1. InGeS3, nanosheet: r2SCAN meta-GGA unit-cell parameter a 3.633 Å, cell length b 12.36 Å, thickness between the outermost atoms 8.607 Å